[r²SCAN] Al1 In5 N6 (R3): wavenumber of the lowest-lying optical phonon at the Brillouin zone centre (negative if imaginary) = 92.92 cm^-1
[OFR2] Ag1 Ga1 Mg6 (I4/mmm): density of states within about 0.2 eV of the Fermi energy = 0.338 states/eV per atom
[rSCAN] Nb1 Rh2 Sn1 (I4/mmm): calculated VBM–CBM gap = 0.00 eV
[HSEsol] La2Rh3Ge (R-3m), -4.5% biaxial strain in the (0001) plane: density of states within about 0.2 eV of the Fermi energy = 0.425 states/eV per atom, strain energy = 54.64 meV atom⁻¹, average in-plane stress (tensile positive) = -11.75 GPa